Simulation summary

HSE06 gives SrSiO₃ (No. 221) a calculated band gap of 4.64 eV.